Calculated properties

We ran learned potential, on a structure that it relaxed and DFT didn't on the (101) surface of RuRhAs2 [Pmn21] and found that its hydrogen adatom adsorption energy E_ad predicted by an ML potential on its own relaxed structure is -0.22 eV, its CH3 adsorption energy from relaxation with a machine-learned potential is 0.40 eV and its difference in adsorption energies (H minus CH3) from geometry optimisation with a machine-learned force field is -0.62 eV. When the (210) surface of MoRhP [Pnma] is calculated with PET-MAD, on a structure that it relaxed and DFT didn't, the hydrogen adatom adsorption energy E_ad predicted by an ML potential on its own relaxed structure is -0.65 eV, the sulfur adatom adsorption energy E_ad predicted by an ML potential on its own relaxed structure is -2.10 eV and the hydrogen adsorption energy minus sulfur adsorption energy with structures relaxed and evaluated by a machine-learning potential is 1.45 eV. When the (101) LaRhCuSn2 surface [P4/nmm] is calculated with PET-MAD, on a structure that it relaxed and DFT didn't, the hydrogen adatom adsorption energy E_ad predicted by an ML potential on its own relaxed structure is -0.30 eV. We ran learned potential, on a structure that it relaxed and DFT didn't on the (001) Gd5Ru2P5 surface [I4/mmm] and found that its hydrogen adatom adsorption energy E_ad predicted by an ML potential on its own relaxed structure is -0.39 eV, its CH3 adsorption energy from relaxation with a machine-learned potential is 0.26 eV and its difference in adsorption energies (H minus CH3) from geometry optimisation with a machine-learned force field is -0.64 eV. We ran learned potential, on a structure that it relaxed and DFT didn't on the (100) half-Heusler TbNiBi surface and found that its hydrogen adatom adsorption energy E_ad predicted by an ML potential on its own relaxed structure is -0.29 eV, its CH3 adsorption energy from relaxation with a machine-learned potential is 0.27 eV and its difference in adsorption energies (H minus CH3) from geometry optimisation with a machine-learned force field is -0.56 eV. We ran learned potential, on a structure that it relaxed and DFT didn't on the (0001) ZrCu2P2 surface [P-3m1] and found that its hydrogen adatom adsorption energy E_ad predicted by an ML potential on its own relaxed structure is 0.73 eV, its CH3 adsorption energy from relaxation with a machine-learned potential is 1.28 eV and its difference in adsorption energies (H minus CH3) from geometry optimisation with a machine-learned force field is -0.56 eV. We ran PET-MAD, on a structure that it relaxed and DFT didn't on the (010) TbRe4Si2 surface [Cmmm] and found that its hydrogen adatom adsorption energy E_ad predicted by an ML potential on its own relaxed structure is -0.68 eV, its nitrogen adatom adsorption energy E_ad predicted by an ML potential on its own relaxed structure is -0.08 eV and its hydrogen adsorption energy minus nitrogen adsorption energy with structures relaxed and evaluated by a machine-learning potential is -0.60 eV. When the (10-12) ThCuGe surface [P63/mmc] is calculated with PET-MAD, on a structure that it relaxed and DFT didn't, the hydrogen adatom adsorption energy E_ad predicted by an ML potential on its own relaxed structure is -1.21 eV and the CH3 adsorption energy from relaxation with a machine-learned potential is -0.76 eV. We ran PET-MAD, on a structure that it relaxed and DFT didn't on the (0001) Ni3GaTe2 surface [P63/mmc] and found that its hydrogen adatom adsorption energy E_ad predicted by an ML potential on its own relaxed structure is 0.50 eV, its CH3 adsorption energy from relaxation with a machine-learned potential is 1.49 eV and its difference in adsorption energies (H minus CH3) from geometry optimisation with a machine-learned force field is -0.99 eV. We ran PET-MAD, on a structure that it relaxed and DFT didn't on the (001) Re2Os2Ir surface [Cmcm] and found that its hydrogen adatom adsorption energy E_ad predicted by an ML potential on its own relaxed structure is -0.71 eV, its nitrogen adatom adsorption energy E_ad predicted by an ML potential on its own relaxed structure is -1.23 eV and its hydrogen adsorption energy minus nitrogen adsorption energy with structures relaxed and evaluated by a machine-learning potential is 0.52 eV. When the (110) PtPb2 surface [Fm-3m] is calculated with PET-MAD, on a structure that it relaxed and DFT didn't, the hydrogen adatom adsorption energy E_ad predicted by an ML potential on its own relaxed structure is -0.35 eV. We ran learned potential, on a structure that it relaxed and DFT didn't on the (010) NdRhIn2 surface [Cmcm] and found that its hydrogen adatom adsorption energy E_ad predicted by an ML potential on its own relaxed structure is -0.22 eV, its CH3 adsorption energy from relaxation with a machine-learned potential is 0.57 eV and its difference in adsorption energies (H minus CH3) from geometry optimisation with a machine-learned force field is -0.79 eV. When the (011) IrIn2 surface [Fddd] is calculated with PET-MAD, on a structure that it relaxed and DFT didn't, the hydrogen adatom adsorption energy E_ad predicted by an ML potential on its own relaxed structure is -0.93 eV, the CO adsorption energy from relaxation with a machine-learned potential is -2.39 eV and the difference in adsorption energies (H minus CO) from geometry optimisation with a machine-learned force field is 1.46 eV. When the (011) surface of RuP [Pnma] is calculated with learned potential, on a structure that it relaxed and DFT didn't, the hydrogen adatom adsorption energy E_ad predicted by an ML potential on its own relaxed structure is -0.33 eV, the CH3 adsorption energy from relaxation with a machine-learned potential is -0.06 eV and the difference in adsorption energies (H minus CH3) from geometry optimisation with a machine-learned force field is -0.27 eV. We ran PET-MAD, on a structure that it relaxed and DFT didn't on the (101) surface plane of potarite (PdHg) [P4/mmm] and found that its hydrogen adatom adsorption energy E_ad predicted by an ML potential on its own relaxed structure is -0.23 eV, its CO adsorption energy from relaxation with a machine-learned potential is -1.03 eV and its difference in adsorption energies (H minus CO) from geometry optimisation with a machine-learned force field is 0.80 eV. We ran learned potential, on a structure that it relaxed and DFT didn't on the (11-20) ZrNi2P2 surface [P-3m1] and found that its hydrogen adatom adsorption energy E_ad predicted by an ML potential on its own relaxed structure is -0.29 eV, its OH adsorption energy from relaxation with a machine-learned potential is -1.10 eV and its difference in adsorption energies (H minus OH) from geometry optimisation with a machine-learned force field is 0.81 eV. We ran learned potential, on a structure that it relaxed and DFT didn't on the (001) TmNi2In surface [Pmma] and found that its hydrogen adatom adsorption energy E_ad predicted by an ML potential on its own relaxed structure is -0.30 eV, its nitrogen adatom adsorption energy E_ad predicted by an ML potential on its own relaxed structure is -0.50 eV and its hydrogen adsorption energy minus nitrogen adsorption energy with structures relaxed and evaluated by a machine-learning potential is 0.20 eV. When the (100) surface of Cu2MnAl Heusler alloy [Fm-3m] is calculated with learned potential, on a structure that it relaxed and DFT didn't, the hydrogen adatom adsorption energy E_ad predicted by an ML potential on its own relaxed structure is -0.35 eV, the CH3 adsorption energy from relaxation with a machine-learned potential is 0.32 eV and the difference in adsorption energies (H minus CH3) from geometry optimisation with a machine-learned force field is -0.68 eV. When the (10-12) LaCuSn surface [P63/mmc] is calculated with learned potential, on a structure that it relaxed and DFT didn't, the hydrogen adatom adsorption energy E_ad predicted by an ML potential on its own relaxed structure is -1.05 eV, the carbon adatom adsorption energy E_ad predicted by an ML potential on its own relaxed structure is 2.15 eV and the CH3 adsorption energy from relaxation with a machine-learned potential is -0.28 eV. When the (10-11) NiAs-type cobalt monoantimonide surface is calculated with PET-MAD, on a structure that it relaxed and DFT didn't, the hydrogen adatom adsorption energy E_ad predicted by an ML potential on its own relaxed structure is -0.25 eV, the CO adsorption energy from relaxation with a machine-learned potential is -1.90 eV and the difference in adsorption energies (H minus CO) from geometry optimisation with a machine-learned force field is 1.65 eV. We ran PET-MAD, on a structure that it relaxed and DFT didn't on the (001) YTiSi surface [P4/nmm] and found that its hydrogen adatom adsorption energy E_ad predicted by an ML potential on its own relaxed structure is -0.23 eV. When the (102) LaCuAs2 surface [P4/nmm] is calculated with learned potential, on a structure that it relaxed and DFT didn't, the hydrogen adatom adsorption energy E_ad predicted by an ML potential on its own relaxed structure is -0.04 eV, the CH3 adsorption energy from relaxation with a machine-learned potential is 0.54 eV and the difference in adsorption energies (H minus CH3) from geometry optimisation with a machine-learned force field is -0.58 eV. We ran learned potential, on a structure that it relaxed and DFT didn't on the (100) surface of NdNi2Sn2 [P4/nmm] and found that its hydrogen adatom adsorption energy E_ad predicted by an ML potential on its own relaxed structure is -0.70 eV, its CH3 adsorption energy from relaxation with a machine-learned potential is 0.19 eV and its difference in adsorption energies (H minus CH3) from geometry optimisation with a machine-learned force field is -0.90 eV. We ran PET-MAD, on a structure that it relaxed and DFT didn't on the (0001) Ru2RhP2 surface [P-3m1] and found that its hydrogen adatom adsorption energy E_ad predicted by an ML potential on its own relaxed structure is -0.04 eV, its sulfur adatom adsorption energy E_ad predicted by an ML potential on its own relaxed structure is -0.97 eV and its hydrogen adsorption energy minus sulfur adsorption energy with structures relaxed and evaluated by a machine-learning potential is 0.93 eV. When the (112) VCoNi2 surface [I4/mmm] is calculated with learned potential, on a structure that it relaxed and DFT didn't, the hydrogen adatom adsorption energy E_ad predicted by an ML potential on its own relaxed structure is -0.70 eV, the nitrogen adatom adsorption energy E_ad predicted by an ML potential on its own relaxed structure is -0.63 eV and the hydrogen adsorption energy minus nitrogen adsorption energy with structures relaxed and evaluated by a machine-learning potential is -0.06 eV. We ran learned potential, on a structure that it relaxed and DFT didn't on the (10-10) MgZn2-type GdRu2 surface and found that its hydrogen adatom adsorption energy E_ad predicted by an ML potential on its own relaxed structure is -0.89 eV, its CH3 adsorption energy from relaxation with a machine-learned potential is -0.12 eV and its difference in adsorption energies (H minus CH3) from geometry optimisation with a machine-learned force field is -0.77 eV. We ran learned potential, on a structure that it relaxed and DFT didn't on the (131) LaNiGa2 surface [Cmcm] and found that its hydrogen adatom adsorption energy E_ad predicted by an ML potential on its own relaxed structure is -0.55 eV, its nitrogen adatom adsorption energy E_ad predicted by an ML potential on its own relaxed structure is -0.89 eV and its hydrogen adsorption energy minus nitrogen adsorption energy with structures relaxed and evaluated by a machine-learning potential is 0.34 eV. When the (0001) LaNi3 surface [R-3m] is calculated with PET-MAD, on a structure that it relaxed and DFT didn't, the hydrogen adatom adsorption energy E_ad predicted by an ML potential on its own relaxed structure is -1.02 eV, the oxygen adatom adsorption energy E_ad predicted by an ML potential on its own relaxed structure is -1.30 eV and the hydrogen adsorption energy minus oxygen adsorption energy with structures relaxed and evaluated by a machine-learning potential is 0.28 eV. When the (110) surface of FeCoAlSi [F-43m] is calculated with PET-MAD, on a structure that it relaxed and DFT didn't, the hydrogen adatom adsorption energy E_ad predicted by an ML potential on its own relaxed structure is -0.72 eV, the sulfur adatom adsorption energy E_ad predicted by an ML potential on its own relaxed structure is -2.14 eV and the hydrogen adsorption energy minus sulfur adsorption energy with structures relaxed and evaluated by a machine-learning potential is 1.42 eV. When the (10-10) surface of Cu6ZnSn [P-6m2] is calculated with learned potential, on a structure that it relaxed and DFT didn't, the hydrogen adatom adsorption energy E_ad predicted by an ML potential on its own relaxed structure is -0.20 eV, the CH3 adsorption energy from relaxation with a machine-learned potential is 0.82 eV and the difference in adsorption energies (H minus CH3) from geometry optimisation with a machine-learned force field is -1.01 eV. We ran PET-MAD, on a structure that it relaxed and DFT didn't on the (0001) CdI2-type zirconium ditelluride surface and found that its hydrogen adatom adsorption energy E_ad predicted by an ML potential on its own relaxed structure is 0.73 eV, its CO adsorption energy from relaxation with a machine-learned potential is -0.06 eV and its difference in adsorption energies (H minus CO) from geometry optimisation with a machine-learned force field is 0.79 eV. We ran learned potential, on a structure that it relaxed and DFT didn't on the (111) tetragonal copper manganese arsenide surface [P4/nmm] and found that its hydrogen adatom adsorption energy E_ad predicted by an ML potential on its own relaxed structure is -0.42 eV, its CH3 adsorption energy from relaxation with a machine-learned potential is 0.67 eV and its difference in adsorption energies (H minus CH3) from geometry optimisation with a machine-learned force field is -1.09 eV.